* Sr2ThZrN4 in P2/m: r²SCAN VB1–VB2 splitting 0.26 eV
* GePO3F in P21/c: r²SCAN+rVV10 single-crystal elastic constant C46 1.8 GPa
* PbYGaCl6 in P42nm: r²SCAN+rVV10 average Pb Bader charge 1.37 e, average Y Bader charge 2.18 e, average Ga Bader charge 0.78 e, average Cl Bader charge -0.72 e
* Rb2Ra2O3 in C2/m: r²SCAN+rVV10 V_zz at the Rb nucleus -9.35 ×10²¹ V/m², η of the EFG at Rb 0.16, size of the Rb NMR quadrupolar coupling C_Q 30.2 MHz, maximum rubidium nuclear quadrupole resonance (NQR) frequency 15.2 MHz, V_zz at the Ra nucleus 60.5 ×10²¹ V/m², η of the EFG at Ra 0.11
* Ca3PbCl8 in R-3m: r²SCAN+rVV10 VB1–VB2 splitting 0.68 eV
* KLi2LaBr6 in R3: r²SCAN+rVV10 computed VBM–CBM gap 4.2 eV
* Ti3ZnIn2 in P4/mmm: r²SCAN single-crystal elastic constant C11 197 GPa, single-crystal elastic constant C12 49.0 GPa, single-crystal elastic constant C13 70.3 GPa, single-crystal elastic constant C33 169 GPa, single-crystal elastic constant C44 87.0 GPa, single-crystal elastic constant C66 44.5 GPa
* FePt in C2/m: r²SCAN N_3d(E_F) of Fe in states/(eV·Fe atom) 0.78, N_5d(E_F) of Pt in states/(eV·Pt atom) 0.29
* W2NI8 in P-1: r²SCAN+U+rVV10 avg. Bader vol. (W) 15.1 Å3, avg. Bader vol. (N) 14.7 Å3, avg. Bader vol. (I) 41.6 Å3
* YTiBO5 in C2/c: r²SCAN shifted to the HSE06 gap static refractive index n(0) 2.09, high-frequency dielectric constant ε_∞ 4.35, index of refraction n for 589 nm light 2.14, long-wavelength birefringence 0.060, birefringence value (Δn) at λ = 589 nm 0.064, constringence 27
* C18H13BrN2O2 in Pc: r²SCAN+rVV10 VB1–VB2 splitting 0.00 eV
* ZrIrCu in Cmcm: r²SCAN Fermi-level DOS including spin-orbit effects 0.59 per eV per atom, cohesive energy per atom with spin-orbit coupling (SOC) 5.93 eV/atom